At the r²SCAN level, the (100) surface of Cd2Zn3SSe4 (C2) (18.2 Å film) shows an ionization potential (IP) of 5.71 eV.

At the HSE06 level, the (110) surface of Mg2CdN2 (I4/mmm) (6.6 Å film) shows an ionization potential (IP) of 4.73 eV.

At the GGA-PBEsol level, the (010) surface of ZnSnPSb (Cc) (12.7 Å film) shows an ionization potential (IP) of 4.74 eV.

According to HSE06, a (101̄0)-oriented surface of TlCoCl₃ (thallium cobalt trichloride) (#194) (film 17.6 angstroms in thickness) (remark: doubtful: this k-mesh is coarse for a metal) has an ionization potential (IP) of 7.10 eV.

According to r²SCAN, a sheet of Hf2SSe3 (P2/m) (2 layers) has an ionization potential (IP) of 5.95 eV.

At the r²SCAN+rVV10 level, a freestanding sheet of ZrHfSSe₃ (#8) (3-layer slab) (remark: doubtful) shows an ionization potential (IP) of 6.05 eV.

At the GGA-PBEsol level, a (001)-oriented surface of InRbPo (#63) (film 8.3 angstroms in thickness) shows an ionization potential (IP) of 3.58 eV.

At the HSE12 level, a freestanding sheet of PdTi₂S₆ (#2) (2-layer slab) shows an ionization potential (IP) of 6.41 eV.

At the r²SCAN+SOC level, a (100)-oriented surface of LaSeCl (#62) (film 18.8 angstroms in thickness) shows an ionization potential (IP) of 5.93 eV.

At the GGA-PBEsol level, a (001)-oriented surface of BiPbO₂F (#11) (film 14.4 angstroms in thickness) shows an ionization potential (IP) of 4.59 eV.

According to HSE06+D3, a freestanding sheet of MgCaSbI (#166) (2-layer slab) has an ionization potential (IP) of 5.58 eV.

According to HSE06@PBE, a (100)-oriented surface of ordered MgS₀.₅Se₀.₅ (#59) (film 5.6 angstroms in thickness) has an ionization potential (IP) of 5.29 eV.

At the GGA-PBEsol level, the (110) surface of Ba4P2O (Cmce) (13.0 Å film) shows an ionization potential (IP) of 2.44 eV.

At the HSE06 level, the (100) surface of Li2MgTiO4 (I-4m2) (4.0 Å film) shows an ionization potential (IP) of 6.74 eV.

According to GGA-PBEsol, a (010)-oriented surface of BaV₂O₆ (barium metavanadate) (#12) (film 7.5 angstroms in thickness) has an ionization potential (IP) of 6.72 eV.

At the GGA-PBEsol level, a (110)-oriented surface of SrTiF₆ (strontium fluorotitanate) (#225) (film 9.1 angstroms in thickness) shows an ionization potential (IP) of 7.93 eV.

According to r²SCAN, the (010) surface of MgZnS2 (Pnma) (7.3 Å film) (remark: doubtful: the cells may differ in a second way, such as a distortion that only some of them made, so their differences needn't come from the stated change) has an ionization potential (IP) of 6.42 eV.

At the HSE06 level, a (100)-oriented surface of Sr₄Sb₂O (#107) (film 4.9 angstroms in thickness) shows an ionization potential (IP) of 2.75 eV.

According to BEEF-vdW, the (001) surface of NaScGe2O6 (C2/c) (10.7 Å film) has an ionization potential (IP) of 6.10 eV.

At the LDA level, a freestanding sheet of Sn₂CdO₂Br₂ (#12) (1L) shows an ionization potential (IP) of 6.13 eV.

At the EV93 level, the (010) surface of Cd3ZnS3Te (Cm) (8.3 Å film) shows an ionization potential (IP) of 5.49 eV.

At the GGA-PBEsol level, the (100) surface of Na2CdTiO4 (I-4) (5.1 Å film) shows an ionization potential (IP) of 5.05 eV.

At the HISS+SOC level, a freestanding sheet of Pt₂HfS₆ (#148) (1L) shows an ionization potential (IP) of 7.11 eV.

According to GGA-PBEsol, a (111)-oriented surface of K2PtCl6-type potassium hexachlorotitanate(IV) (film 11.2 angstroms in thickness) has an ionization potential (IP) of 6.75 eV.